Simulation summary

With LDA+SOC, we obtain for USi₃ in Pm-3m, cubic a density of states within about 0.4 eV of the Fermi level of 0.868 states/eV per atom. With PET-OMat-S (machine-learned potential), we obtain for Nb2Mo2Co3 in P3m1 a shear modulus (Hill average) of 105.6 GPa, a Young's modulus (Hill average) of 270.6 GPa, a highest zone-centre vibration of the computed cell of 354.0 cm⁻¹, an energy of mixing from Mo4Co3 and Nb4Co3 in the P6/mmm structure of 8.202 meV/atom, a Poisson's ratio (Hill average) of 0.281 and a longitudinal speed of sound in a polycrystal of 6.087 km/s. Calculations on a film, in (100) orientation, of FeCo₄Ge (film thickness ~15 Å, plane indexed on the ordered lattice, Pt replacing the outermost Co atoms) with DFT (LDA) yield a net magnetic moment of 1.03 μB/atom. With hybrid DFT (HSE06), we obtain for VC in P-6m2 a density of states within about 0.4 eV of the Fermi level of 0.202 states/eV per atom, a spin polarisation near the Fermi level of 20.51 % and a largest spin moment on one atom of 0.911 μB. Calculations on TiSnPtS4Se2 in Cm with PBE0 yield a theoretical band gap of 2.13 eV. With hybrid DFT (HSE06), we obtain for ordered PbS₀.₂₅Te₀.₅Se₀.₂₅ in I4/mmm, tetragonal (remark: doubtful: the cell and its end members may not have kept one structure) an energy of mixing from Pb4STe3 and Pb4SSe3 in the P4/mmm structure of 11.07 meV/atom. Calculations on a VNi₂Al(110) slab in P4/mmm, tetragonal (film 5.6 angstroms in thickness) with DFT (r2SCAN) (remark: doubtful: it includes the strain energy of another functional's geometry) yield a surface energy of 2.18 J/m2. With r2SCAN0, we obtain for neutral interstitial O in Rb₄IrO₄ in C2/m, monoclinic (periodic cell with 36 atoms) a theoretical gap between filled and empty levels of 2.742 eV, a net spin moment of the cell of 12 μB and a largest spin moment on one atom of 1.479 μB. With DFT (LDA), we obtain for Ta substituting for Nb (site 2 of 2) in HfNb2Si2C5 in Cm (1 in 6) a density of states within about 0.4 eV of the Fermi level of 0.341 states/eV per atom. With HISS, we obtain for Sc substituting for Hf in HfSn3S7Te in P3m1 (1 in 4) a density of states within about 0.4 eV of the Fermi level of 0.122 states/eV per atom. Calculations on the (100) surface of SrIrCoB2 in I-4m2 (7.5 Å film) with BEEF-vdW yield a theoretical band gap of 0.00 eV. Calculations on Mn incorporated on the Si sublattice in A15 Nb₃Si (25% Mn doping) with mBEEF yield a density of states within about 0.4 eV of the Fermi level of 0.852 states/eV per atom. Calculations on Nb incorporated on the Ta sublattice (site 3 of 3) in Ta₆VC₇ in R-3m, rhombohedral (4.17% Nb doping) with DFT (r2SCAN) yield a lattice constant a of 3.136 Å, a lattice constant c of 53.40 Å, a mean distance from the doped site to its 6 nearest neighbours of 2.230 Å and a change in volume per atom of 0.070 %. With mBEEF, we obtain for La incorporated on the K sublattice in KNbO₃ in Pm, monoclinic (sublattice concentration 1/6) (remark: doubtful: it includes the strain energy of another functional's geometry) a substitution energy of -2.69 eV. With hybrid DFT (HSE06), we obtain for Mg3Ag3Zn2 in Immm (remark: doubtful: it includes the strain energy of another functional's geometry) a formation energy of -0.16 eV/atom. Calculations on SnSe in Cc, monoclinic with hybrid DFT (HSE06) yield a theoretical band gap of 0.96 eV. As measured, SnSe (orthorhombic, Pnma) has a band gap of 0.9 eV.